{"compound": "SiH2I2* ⟶ SiH2I* + I* on a 5.9 nm⁻² I-precovered, Si-terminated Mo3Si(110) surface", "system": "1.35 nm² cell", "method": "harmonic transition-state theory on rev-vdW-DF2", "remark": "this method missed its lab check on clean surfaces' barriers; only an estimate, as no saddle converged", "log10(k1/s⁻¹), forward step, T = 200 °C": -5.5, "log10(k1/s⁻¹), forward step, T = 300 °C": -2.4, "log10(k1/s⁻¹), forward step, T = 400 °C": -0.3, "300 °C reverse rate constant per site at unit coverages, log10(k/s⁻¹)": 8.9}